DFT results

- Ba$_3$GaN$_3$ (barium gallium nitride) (P6$_3$/m, No. 176), (0001) surface plane, 5.7 Å slab: PBE0@PBE EA 1.40 eV
- ordered HgS$_{0.5}$Te$_{0.5}$ (P-4m2, No. 115), neutral Te$_\text{Hg}$, (001)-oriented, in-plane biaxial strain of -0.5%, supercell size 32 atoms: r²SCAN calculated occupied-unoccupied gap 0.000 eV